Si, N(i)–N(i), charge 0, C2h symmetry, local vibrational mode: the highest of 8, shared by the defect's N and N / PBEsol at r2SCAN's lattice / harmonic mode frequency ω (64-site supercell, Brillouin zone sampled at one point) 1053 cm-1
a-SiO2 (4.1 OH/nm²), band of the C-H stretch of CH2 bonded to C and N (the lower in wavenumber of 2 such; one mode per cell) at the reacting site after the step O-H* + Hf(NEtMe)4 → O-Hf(NEtMe)3* + HNEtMe, supercell cross-section 1.5 nm² / r2SCAN+rVV10 (remark: such values missed their lab check in r2SCAN+rVV10; one small patch, and a learned potential made the glass; the product may have lower forms) / harmonic frequency 2938 cm-1 / Morse estimate of the anharmonic vibrational wave number 2805 cm-1 / harmonic frequency with H replaced by D 2140 cm-1